First-principles data

1. the reaction BHOC(CH3)(CHC(CH3)(O))* → BOC(CH3)(CHC(CH3)(O))* + H* on Ir(211): rev-vdW-DF2 (remark: this method missed its lab check) energy barrier for the surface reaction from the adsorbed initial state 0.35 eV
2. *RuO(C2H5)F3 → *RuO(C2H4)F3 + *H over Ru(0001): optB88-vdW//rev-vdW-DF2 (remark: the same calculation in rev-vdW-DF2 missed its lab check) energy barrier for the surface reaction from the adsorbed initial state 0.87 eV
3. CH3C* dissociation into CH3* and C* on the Al/Sc-terminated Al3Sc(111) surface: rev-vdW-DF2 (remark: this method missed its lab check) energy barrier for the surface reaction from the adsorbed initial state 1.72 eV
4. dissociation of adsorbed CH3CCH into adsorbed CH3CC and an adsorbed H atom on Al-terminated γ-TiAl(110): rev-vdW-DF2 (remark: this method missed its lab check) energy barrier for the surface reaction from the adsorbed initial state 0.50 eV, TS energy vs. gas-phase reactant -1.98 eV
5. BN(C(CH3)(NCH3))(CH3)_ad → Me-amd_ad + B_ad at the copper (111) surface, Me-amd: N,N'-dimethylacetamidinate: RPBE//rev-vdW-DF2 energy barrier for the surface reaction from the adsorbed initial state 2.42 eV
6. CHCHCH* → C2H2* + CH* on Si-terminated RhSi(011) (MnP-type, b < a < c): rev-vdW-DF2 (remark: this method missed its lab check) energy barrier for the surface reaction from the adsorbed initial state 2.04 eV
7. the reaction Mo(OH)* → MoO* + H* on Si-terminated hexagonal MoSi2(10-11): rev-vdW-DF2 (remark: this method missed its lab check) energy barrier for the surface reaction from the adsorbed initial state 0.90 eV
8. splitting of chemisorbed CH3C(O)CHC(CH2)O into adsorbed CH3CCHC(CH2)O and an oxygen adatom on Si-terminated NiSi2(111): r2SCAN+rVV10//rev-vdW-DF2 (remark: the same calculation in rev-vdW-DF2 missed its lab check) energy barrier for the surface reaction from the adsorbed initial state 0.95 eV
9. reaction MoH2(Cp)* → MoH(Cp)* + H* on Mo(110): RPBE//rev-vdW-DF2 (remark: the top lies below the separated reactants or products) energy barrier for the surface reaction from the adsorbed initial state 0.37 eV
10. scission of HCN* into CN* and H* on the (011) face of IrSi terminated by Si (axes b < a < c): rev-vdW-DF2 (remark: this method missed its lab check) energy barrier for the surface reaction from the adsorbed initial state 1.04 eV, TS energy vs. gas-phase reactant -0.25 eV
11. reaction Ni(CH2CHCH)(Cp)* → Ni(Cp)* + CH2CHCH* on Ni-terminated δ-Ni2Si(100) (axes b < a < c): r2SCAN+rVV10//rev-vdW-DF2 (remark: the same calculation in rev-vdW-DF2 missed its lab check) energy barrier for the surface reaction from the adsorbed initial state 0.40 eV
12. splitting of chemisorbed AlBrCl into adsorbed AlBr and a chlorine adatom on Al-terminated Al3Ti(110): rev-vdW-DF2 (remark: this method missed its lab check) energy barrier for the surface reaction from the adsorbed initial state 0.39 eV
13. C2_ads → 2 C_ads on HfN(100) (Hf/N-term.): r2SCAN+rVV10//rev-vdW-DF2 (remark: the same calculation in rev-vdW-DF2 missed its lab check; the program warned about an electronic state) energy barrier for the surface reaction from the adsorbed initial state 2.96 eV
14. reaction cyclo[CH2CH2CHCHCH]* → CpH* + H* on Si-terminated C54-TiSi2(111): r2SCAN+rVV10//rev-vdW-DF2 (remark: the same calculation in rev-vdW-DF2 missed its lab check) energy barrier for the surface reaction from the adsorbed initial state 0.81 eV
15. *CCHCHC → *CCHCC + *H over Rh(211): RPBE//rev-vdW-DF2 energy barrier for the surface reaction from the adsorbed initial state 1.31 eV
16. reaction Al(CH3)(Cp)* → Al(CH3)* + (Cp)* on Al/Ni-terminated NiAl(110): optB88-vdW//rev-vdW-DF2 (remark: the same calculation in rev-vdW-DF2 missed its lab check; the saddle is mainly another motion than the bond's breaking) energy barrier for the surface reaction from the adsorbed initial state 0.30 eV
17. AlH3Cl* → AlH3* + Cl* on Al/Rh-terminated RhAl(110): rev-vdW-DF2 (remark: this method missed its lab check) energy barrier for the surface reaction from the adsorbed initial state 0.53 eV
18. the reaction SiFN(CH3)2* → N(CH3)2* + SiF* on Si-terminated NbSi2(10-12): optB88-vdW//rev-vdW-DF2 (remark: the same calculation in rev-vdW-DF2 missed its lab check; the barrier may be too low, as DFT didn't follow the whole path) energy barrier for the surface reaction from the adsorbed initial state 0.34 eV
19. the reaction Ta(NH3)I* → Ta(NH2)I* + H* on N-terminated ε-TaN(10-11): RPBE//rev-vdW-DF2 (remark: the barrier may be too low, as DFT didn't follow the whole path) energy barrier for the surface reaction from the adsorbed initial state 0.75 eV
20. surface reaction IrCl* → Ir* + Cl* on the Al/Ir-terminated IrAl(110) surface: rev-vdW-DF2 (remark: this method missed its lab check) energy barrier for the surface reaction from the adsorbed initial state 0.64 eV
21. the reaction SiCl* → Cl* + Si* on Si-terminated CoSi2(111): RPBE//rev-vdW-DF2 energy barrier for the surface reaction from the adsorbed initial state 0.93 eV
22. H loss from adsorbed (CH3)3CNH2 to give CH3C(CH2)(CH3)NH2* and H* on β-Mo2N(001) with Mo/N termination: optB88-vdW//rev-vdW-DF2 (remark: the same calculation in rev-vdW-DF2 missed its lab check) energy barrier for the surface reaction from the adsorbed initial state 0.73 eV, TS energy vs. gas-phase reactant -0.94 eV
23. the reaction CH3CH(CH3)O* → CH3C(CH3)O* + H* on N/Ti-terminated TiN(100): optB88-vdW//rev-vdW-DF2 (remark: the same calculation in rev-vdW-DF2 missed its lab check) energy barrier for the surface reaction from the adsorbed initial state 1.32 eV
24. SiCl3N(CH3)2* → SiCl2N(CH3)2* + Cl* step on ruthenium/silicon-terminated CsCl-type RuSi(110): r2SCAN+rVV10//rev-vdW-DF2 (remark: the same calculation in rev-vdW-DF2 missed its lab check) energy barrier for the surface reaction from the adsorbed initial state 0.98 eV, TS energy vs. gas-phase reactant 0.08 eV
25. *CH3C(CH)OH → *CH2C(CH)OH + *H over Ni(111): optB88-vdW//rev-vdW-DF2 (remark: the same calculation in rev-vdW-DF2 missed its lab check) energy barrier for the surface reaction from the adsorbed initial state 0.75 eV
26. formation of AlCl2* and CH3CH(CH2)CH3* from Al(CH3CH(CH2)CH3)Cl2* on the Al3Ta(110) surface terminated by aluminum: rev-vdW-DF2 (remark: this method missed its lab check; the top lies below the separated reactants or products) energy barrier for the surface reaction from the adsorbed initial state 0.56 eV, TS energy vs. gas-phase reactant -1.61 eV
27. the reaction PH* → H* + P* on Al/Co-terminated CoAl(110): optB88-vdW//rev-vdW-DF2 (remark: the same calculation in rev-vdW-DF2 missed its lab check; the saddle is mainly another motion than the bond's breaking) energy barrier for the surface reaction from the adsorbed initial state 0.40 eV
28. C2H5* → C2H4* + H* on Si-precovered Co/Si-terminated CoSi(100) (15.4 Si/nm²), 1.17 nm² cell: optB88-vdW//rev-vdW-DF2 (remark: the same calculation in rev-vdW-DF2 missed its lab check on clean surfaces' barriers; the surface itself rearranges; the layer rearranges into a higher form than its reference, and a lower one may exist) energy barrier for the surface reaction from the adsorbed initial state 1.69 eV, reverse activation energy relative to the separately adsorbed products 1.88 eV, change in apparent activation energy relative to the clean surface, both measured from the gas phase 0.45 eV
29. the reaction Mo((CH3)3CN)2(N(CH3)2)2* → Mo((CH3)3CN)2(CH3NCH2)(N(CH3)2)* + H* on Si-terminated Mo3Si(110): rev-vdW-DF2 (remark: this method missed its lab check) energy barrier for the surface reaction from the adsorbed initial state 0.80 eV, TS energy vs. gas-phase reactant -2.30 eV
30. reaction CH4* → CH3* + H* on Al-terminated RuAl(100) precovered with 7.4 CH3 per nm², 1.07 nm² cell: rev-vdW-DF2 (remark: this method missed its lab check on clean surfaces' barriers; the layer rearranges into a higher form than its reference, and a lower one may exist) energy barrier for the surface reaction from the adsorbed initial state 1.79 eV, reverse activation energy relative to the separately adsorbed products 1.09 eV, TS energy vs. gas-phase reactant 1.67 eV, change in apparent activation energy relative to the clean surface, both measured from the gas phase 0.29 eV
31. breakdown of P(CH3)3 already adsorbed on Al-terminated θ-CuAl2(001) into co-products P(CH3)2* and CH3*: optB88-vdW//rev-vdW-DF2 (remark: the same calculation in rev-vdW-DF2 missed its lab check) energy barrier for the surface reaction from the adsorbed initial state 1.61 eV, TS energy vs. gas-phase reactant 0.39 eV
32. the reaction COOH* → CO2* + H* on Sc/Si-terminated ScSi(010) (axes c < a < b): rev-vdW-DF2 (remark: this method missed its lab check; the program warned about an electronic state) energy barrier for the surface reaction from the adsorbed initial state 0.88 eV